NiF3, (11-20) film, about 10 Å thick, with Br for the outermost F by r2SCAN => near-Fermi-level density of states (DOS, window half-width ≈ 0.2 eV) 0.234 states/eV per atom, electron spin polarization in an energy window around E_F -25.19 %, max. atomic spin moment m_s 1.709 Bohr magnetons
monoclinic LiCu₂TaSe₃S (space group #8) by PBEsol => E_form -0.69 eV/atom
triclinic SrAs₂SeS₃ (space group #1) by TM (remark: doubtful) => directional harmonic mean hole mass ⟨1/m_h*⟩⁻¹ 1.127 m_e
orthorhombic Hf₂Zn₃Ga (space group #69), indium-for-zinc substitution (In_Zn) (site 2 of 2), 1 in every 18 substituted by LDA => near-Fermi-level density of states (DOS, window half-width ≈ 0.4 eV) 0.427 states/eV per atom
orthorhombic CsCuS (space group #63), selenium-for-sulfur substitution (Se_S), 1 in every 12 substituted by r2SCAN => substitution energy 0.21 eV
Ga5NP3As (space group R3m), (11-20) surface, 5.6 Å film by HISS => electron affinity (EA) 4.53 eV
(110) tetragonal LiYS₂ surface (space group #141), thickness t = 9.5 Å by r2SCAN+rVV10 => theoretical direct gap E_g,dir 2.046 eV
Ta3Mo2Fe (space group P4/mmm), (110) surface, 8.9 Å film by r2SCAN => net magnetic moment μ 0.22 Bohr magnetons per atom
rhombohedral Ni₃Cu₃S₈ (space group #166), lithium-for-copper substitution (Li_Cu) (6-fold site), 1 in every 6 substituted by r2SCAN => a-axis lattice constant 6.806 Å, unit-cell parameter c 16.41 Å, mean distance between the dopant and its 6 nearest neighbours 2.365 Å, change in cell volume per atom -0.138 %
scandium thiophosphate, tin-for-scandium substitution (Sn_Sc) in a sheet, 1 in every 6 substituted by PBEsol => net spin magnetization integrated over the cell 0.999 Bohr magnetons, max. atomic spin moment m_s 0.194 Bohr magnetons
cubic YAg₂Al (space group #225), gold-for-silver substitution (Au_Ag), 1 in every 32 substituted by TM (remark: doubtful: the k-mesh, or the interpolation on it, may be too coarse) => near-Fermi-level density of states (DOS, window half-width ≈ 0.4 eV) 0.457 states/eV per atom
trigonal ordered PtS₁.₅Se₀.₅ (space group #156), neutral platinum monovacancy (V_Pt) (site 2 of 4), 36-atom supercell, elemental reference states by PET-OMAD-S (machine-learned potential) (remark: doubtful: it includes the strain energy of another functional's geometry) => ΔE_f 3.62 eV
Cu3Zn (space group Pm-3m), (111) surface, 6.3 Å film by LDA (VWN) (remark: doubtful: it includes the strain energy of another functional's geometry) => surface energy σ 1.63 J m⁻²
(100) tetragonal NdCoSi₃ surface (space group #107), thickness t = 6.1 Å by PBEsol => near-Fermi-level density of states (DOS, window half-width ≈ 0.2 eV) 1.322 states/eV per atom, electron spin polarization in an energy window around E_F 63.76 %, max. atomic spin moment m_s 3.220 Bohr magnetons
rhombohedral dibismuth triselenide (space group #166), titanium-for-bismuth substitution (Ti_Bi), 1 in every 14 substituted by r2SCAN+D3(BJ) => a-axis lattice constant 4.119 Å, unit-cell parameter c 29.22 Å, mean distance between the dopant and its 6 nearest neighbours 2.674 Å, change in cell volume per atom -1.736 %
Ca3Cu8Ga3 (space group P-1), neutral Cu-on-Ca antisite (15-fold site), 28-atom cell, from the pure elements by MS-PBEl (remark: doubtful: it includes the strain energy of another functional's geometry) => ΔE_f 1.28 eV
(110) tetragonal Au₂Cu₃ surface (space group #139), thickness t = 8.6 Å by AM05 => theoretical energy gap 0.00 eV
orthorhombic CaZnHf₂N₄ (space group #63) by HSE06 => theoretical largest spacing between adjacent energy levels near the Fermi level 1.613 eV, theoretical highest occupied to lowest unoccupied eigenvalue gap 1.613 eV
rhombohedral GeHfO₃ (space group #160) by r2SCAN+D3(BJ) => average electron effective mass 0.64 m_e
(110) monoclinic Nb₂WMo₆ surface (space group #12), thickness t = 8.4 Å by HSE03 (remark: doubtful: it includes the strain energy of another functional's geometry) => surface energy σ 3.41 J m⁻²
monoclinic Ti₅Ru₆Zn (space group #12), hafnium-for-titanium substitution (Hf_Ti) (site 2 of 3), 1 in every 10 substituted by optB86b-vdW => near-Fermi-level density of states (DOS, window half-width ≈ 0.4 eV) 0.505 states/eV per atom
(110) tetragonal TaNbCrRu surface (space group #99), thickness t = 4.4 Å by r2SCAN => average distance from each atom to its closest neighbor 2.565 Å, film thickness t from the outermost nuclear positions 2.350 Å, minimum interatomic distance 2.550 Å
tetragonal Li₂RaSiS₄ (space group #121), neutral sulfur antisite on the silicon site (S_Si), 32-atom supercell, elemental reference states by PET-MAD-S 1.6 (machine-learned potential) => ΔE_f 4.94 eV
KAgO2 (space group Pmmm), neutral K vacancy, 32-atom cell by r2SCAN => net spin magnetization integrated over the cell 0.977 Bohr magnetons, max. atomic spin moment m_s 0.051 Bohr magnetons
orthorhombic magnesium selenite (space group #62), sulfur-for-oxygen substitution (S_O) (site 2 of 2), 1 in every 24 substituted by HSE06 => theoretical largest spacing between adjacent energy levels near the Fermi level 4.846 eV, theoretical highest occupied to lowest unoccupied eigenvalue gap 4.846 eV
orthorhombic YSc₃GaN₅ (space group #44) by evGW0@PBEsol => theoretical energy gap 1.31 eV
monoclinic ordered In₀.₁₂₅Ga₀.₈₇₅P₀.₆₂₅As₀.₃₇₅ (space group #6) by DD-r2SCANH => theoretical largest spacing between adjacent energy levels near the Fermi level 1.851 eV, theoretical highest occupied to lowest unoccupied eigenvalue gap 1.851 eV
(010) orthorhombic Ti₂NbB₄ surface (space group #71), thickness t = 8.1 Å by v2-sregTM => near-Fermi-level density of states (DOS, window half-width ≈ 0.2 eV) 0.525 states/eV per atom
orthorhombic Mn₂Fe₄CoNi₅ (space group #25) by HSE06 => near-Fermi-level density of states (DOS, window half-width ≈ 0.4 eV) 0.378 states/eV per atom, electron spin polarization in an energy window around E_F -43.59 %, max. atomic spin moment m_s 3.753 Bohr magnetons
Li3UO4 (space group I4/mmm) by TASK => max. atomic spin moment m_s 1.156 Bohr magnetons
trigonal ordered Mg₀.₂₅Cd₀.₇₅Se (space group #156), neutral cadmium monovacancy (V_Cd) (site 2 of 3), 32-atom supercell, elemental reference states by LDA (remark: doubtful: it includes the strain energy of another functional's geometry) => ΔE_f 3.68 eV
LaPt, thin (110)-oriented layer, ≈13-Å-thick layer by PBEsol+SOC => electron work function 3.32 eV